First-principles data

We ran BEEF-vdW on monoclinic BaAg2SiSTe3 (No. 8) and found that its CBM effective mass is 0.16 m_0.
We ran PBEsol on monoclinic Cs4Rb2OTe2 (No. 12) and found that its CBM effective mass is 0.28 m_0.
We ran HSE06 on BaCa2Sb2 (P-3m1) and found that its CBM effective mass is 0.49 m_0.
We ran mTASK on orthorhombic ZrGeO4 (No. 65) and found that its CBM effective mass is 0.42 m_0.
When Ca2MgO3 (P-3m1) is calculated with r2SCAN, the CBM effective mass is 0.69 m_0.
When LaSbS2F2 (Pmn21) is calculated with r2SCAN+D3(BJ), the CBM effective mass is 0.60 m_0.
When orthorhombic ordered Mg0.5Zn0.5S0.25Te0.25Se0.5 (No. 25) is calculated with TASK, the CBM effective mass is 0.23 m_0.
We ran HSE06 on trigonal Rb2PdF6 (No. 164) (remark: doubtful) and found that its CBM effective mass is 3.79 m_0.
When rhombohedral Ga2AlB2Sb5 (No. 160) is calculated with HSE06 (remark: doubtful: the gap is so narrow that the bands may be inverted), the CBM effective mass is 0.19 m_0.
When RbCa2O6At (R-3) is calculated with HSE06, the CBM effective mass is 0.69 m_0.
We ran HSEsol on MnAlSi (Pnma) and found that its CBM effective mass is 0.87 m_0.
When rhombohedral ordered SnPbS0.5Se1.5 (No. 160) is calculated with HSE06, the CBM effective mass is 0.19 m_0.
We ran r2SCAN on MgZnAl4O8 (R3m) and found that its CBM effective mass is 0.38 m_0.
We ran r2SCAN+D3(BJ) on trigonal GaPSiSe (No. 156) and found that its CBM effective mass is 0.30 m_0.
When rock-salt NaBr (uniaxially strained by -1% along [110]) is calculated with LDA+SOC, the CBM effective mass is 0.30 m_0.
When monoclinic Sn3Se2Te (No. 15) is calculated with TASK (remark: doubtful: the gap is so narrow that the bands may be inverted), the CBM effective mass is 0.11 m_0.